When S substituting for Cl in a sheet of TlOCl (1 in 8) is calculated with HSEsol (remark: doubtful), the conduction band minimum below the vacuum level is 6.4 eV.

When Al3Cu3Ni (11-20) (R3m, #160) (6.7 Å film) is calculated with HSE06, the DOS within ~0.2 eV of EF is 0.312 states/eV per atom.

We ran r2SCAN on a neutral missing Zr atom (v_Zr) (site 3 of 3) in Zr2S3 (P-31c, #163) (40-atom cell) and found that its average displacement of first-nearest-neighbor atoms away from the defect site is 0.034 Å and its max. displacement of host atoms is 0.222 Å.

We ran r2SCAN on Ga2In2AsSb3 (11-20) (P3m1, #156) (8.8 Å film) and found that its theoretical VBM–CBM gap is 1.2 eV.

We ran MACE-MPA-0 (machine-learned potential) on Pd3Co5 (R3m, #160) and found that its elastic stiffness constant C44 is 64.93 GPa, its Poisson's ratio (Voigt–Reuss–Hill average) is 0.312, its polycrystalline longitudinal sound velocity is 5.332 km/s, its transverse wave speed cT in a polycrystalline solid is 2.787 km/s and its Debye temperature ΘD from the average sound velocity is 396.3 K.

When a neutral Zr antisite on the Ge site (Zr_Ge) in Zr5Ge3N (P63/mcm, #193) (36-atom cell) is calculated with rMS-RPBEl, the DOS within ~0.4 eV of EF is 0.491 states/eV per atom.

We ran PET-OMat-S (machine-learned potential) on a neutral Ne interstitial in Cd4Hg2S5Se (P3m1) (36-atom cell, from the pure elements) and found that its formation enthalpy is 0.9 eV.

We ran HSE06 on a Zn dopant on a Pt site (Zn_Pt) in GaAgPdPt (P4mm, #99) (25% Zn) and found that its DOS within ~0.4 eV of EF is 0.271 states/eV per atom.

We ran mBEEF on Rb3HCl2 (P-3m1, #164) (remark: doubtful: it includes the strain energy of another functional's geometry) and found that its enthalpy of formation is -1.6 eV/atom.

When YPt3As (I4mm) is calculated with r2SCAN, the DOS within ~0.4 eV of EF is 0.411 states/eV per atom.

When Fe3GaAl2 (P4/mmm) is calculated with HSE06, the net spin moment is 0.9 Bohr magnetons per atom.

We ran mBEEF on the (100) surface of KAgF5 (C2/m) (8.5 Å film) (remark: doubtful: it includes the strain energy of another functional's geometry) and found that its surface formation energy is 0.2 J/m2.

When AlGeO3 (10-10) (P-31m, #162) (8.4 Å film) is calculated with WC, the conduction band minimum below the vacuum level is 3.6 eV.

We ran N12 on a Pb dopant on a Cu site (Pb_Cu) in CuAg3Cl4 (I-42m, #121) (1 in 4) (remark: doubtful: it relaxed to a cell whose proportions differ from the given one's by over 8%) and found that its theoretical maximum bandgap in the neighbourhood of the Fermi energy is 0.849 eV and its theoretical E_gap (HOMO-LUMO) is 0.000 eV.

When AgAuPt2Sc4 (11-20) (R-3m, #166) (9.3 Å film) is calculated with r2SCAN+SOC, the E_vac − EF is 3.6 eV.

When BiMgRb (100) (P4/nmm, #129) (4.9 Å film) is calculated with HSE06, the theoretical minimum direct band gap is 1.201 eV.

When Ni4PtFe2Mn (Amm2, #38) is calculated with MACE-MPA-0 (machine-learned potential), the GH is 83.52 GPa, the polycrystalline Young's modulus (Hill) is 216.9 GPa, the frequency of the highest optical mode at Γ in the computed cell is 251.6 cm^-1, the Mn3PtNi4–Fe3PtNi4 mixing energy (Cmmm endmembers as reference) is 7.096 meV atom⁻¹, the Poisson's ratio (Voigt–Reuss–Hill average) is 0.298 and the polycrystalline longitudinal sound velocity is 5.331 km/s.

When a neutral Cu antisite on the Si site (Cu_Si) in CuBaSi2O6 (I4/mmm, #139) (40-atom cell) is calculated with r2SCAN, the average displacement of first-nearest-neighbor atoms away from the defect site is 0.268 Å and the max. displacement of host atoms is 0.431 Å.

We ran MS1 on a neutral N interstitial (N_i) in WTa3 (P4/mmm, #123) (32-atom cell) and found that its DOS within ~0.4 eV of EF is 0.941 states/eV per atom.

We ran r2SCAN on TiSiC2 (11-20) (P3m1, #156) (4.9 Å film) and found that its ionization potential (IP) is 4.3 eV.

When V3Ti5C2N2 (Cm, #8) is calculated with PET-OMat-S (machine-learned potential), the lowest Γ-point phonon frequency excluding acoustic modes (imaginary reported as negative) is 136.3 cm^-1.

We ran TM on a neutral Li interstitial (Li_i) in Sc2PAs (R-3m, #166) (28-atom cell, from the pure elements) (remark: doubtful: it includes the strain energy of another functional's geometry) and found that its formation enthalpy is 0.5 eV.

When a neutral O vacancy in FrBe2BO3F2 (R32) (36-atom cell, from the pure elements) is calculated with LAK (remark: doubtful: it includes the strain energy of another functional's geometry), the formation enthalpy is 7.4 eV.

We ran BEEF-vdW on MnGdSi (P4/nmm, #129) and found that its net spin moment is 3.1 Bohr magnetons per atom. When it is measured, the saturation moment per atom is 1.7 μB (PbFCl type, 77 K, magnetisation).